Simulation summary

compound  system  method  result
bare Si(100), with buckled dimers (p(2×2))  recoil ejection of Si from the surface, kick 25° from the outward normal at a random open azimuth to the Si atom, which has 3 Si-Si bonds to the surface and is outermost, 1.18 nm² cell at 0 K, one trajectory after a recoil of 9.555 eV  r²SCAN molecular dynamics  mag. moment on the Si (atomic spheres, 79.77 fs) 0.48 μB; mag. moment on the Si (atomic spheres, 104.48 fs) 0.54 μB
bare α-quartz SiO2(0001), closed by siloxane bridges  recoil ejection of Si from the surface, kick along the outward normal to the Si atom, which has 4 Si-O bonds to the surface and lies 0.63 Å below the highest atom, 1.44 nm² cell at 0 K, one trajectory after a recoil of 26.31 eV  r²SCAN molecular dynamics  mag. moment on the Si (atomic spheres, 37.79 fs) 0.29 μB; mag. moment on the Si (atomic spheres, 48.19 fs) 0.35 μB; mag. moment on the Si (atomic spheres, 58.22 fs) 0.38 μB; mag. moment on the Si (atomic spheres, 71.94 fs) 0.47 μB; mag. moment on the Si (atomic spheres, 84.36 fs) 0.48 μB